| crystal | symmetry | method | θD^el [K] |
|---|---|---|---|
| La2Ru2Ga2C | C2/m, monoclinic | DFT (PBEsol) | 274.4 |
| KMgAgSe2 | P2/c, monoclinic | PET-OMat-S (machine-learned potential) | 125.4 |
| Sc2AsPO6 | R3m, rhombohedral | SevenNet-0 (machine-learned potential) | 368.8 |
| SrBi2HfSO5 | P1, triclinic | MACE-MPA-0 (machine-learned potential) | 215.1 |
| double perovskite Ca2AlNbO6 | - | DFT (PBEsol) | 723.7 |
| La3Au2Si4 | C2/m, monoclinic | DFT (PBEsol) | 322.6 |
| TaNiSi | Pnma, orthorhombic | r2SCAN meta-GGA | 436.1 |
| MnFe5GeGa | Amm2, orthorhombic | SevenNet-0 (machine-learned potential) | 325.4 |
| LiBaBi | P6_3/mmc, hexagonal | vdW-DF-cx | 203.4 |
| ZnCdO2 | Cm | CHGNet 0.3.0 (machine-learned potential) | 280.7 |
| Cu2ZnBr4 | I-42m | DFT (PBEsol) | 173.3 |
| YAlNb2O8 | C2, monoclinic | SevenNet-0 (machine-learned potential) | 500.6 |
| CaMgF4 | I41md | DFT (PBEsol) | 425.2 |
| Ni3CuAl2 | Cmmm, orthorhombic | DFT (PBEsol) | 483.1 |
| Co3IrGa4 | Pmmm, orthorhombic | PET-OMat-S (machine-learned potential) | 333.7 |
| Sc2InSi2 | P4/mbm | DFT (PBEsol) | 457.1 |
| Ag12In2Sn | I4/m | PET-OMat-S (machine-learned potential) | 169.4 |
| Zr2PtGe | P2_1/m, monoclinic | DFT (PBEsol) | 321.2 |
| Ag5AuSn4Sb4 | P-1, triclinic | PET-MAD-S 1.6 (machine-learned potential) | 158.4 |
| AuAsTe | P2_1/c, monoclinic | DFT (PBEsol) | 168.4 |
| YTaN2 | Pnma, orthorhombic | DFT (PBEsol) | 547.0 |
| Nb6Mn5Ru | Immm, orthorhombic | r2SCAN meta-GGA | 466.2 |
| K2Sr2STe2 | Immm | PET-MAD-S 1.6 (machine-learned potential) | 183.9 |
| PdFeCu3Ni2 | P1, triclinic | EAM (force field) | 321.8 |